RPBE//rev-vdW-DF2 predicts that the surface reaction Ir(C2H4)2_ads → Ir(C2H4)_ads + C2H4_ads over Ir(211) has an activation energy from the adsorbed reactant of 0.13 eV.

detailed balance with unit sticking on r2SCAN+rVV10//rev-vdW-DF2 gives Ti(N(CH3)2)2Cl2 adsorbed on Si-terminated C54-TiSi2(111) (remark: the same calculation in rev-vdW-DF2 missed its lab check on binding energies) a log10(kd/s⁻¹) for desorption at 200 °C of 2.7, a log10(kd/s⁻¹) for desorption at 300 °C of 5.9 and a log10(kd/s⁻¹) for desorption at 400 °C of 8.1.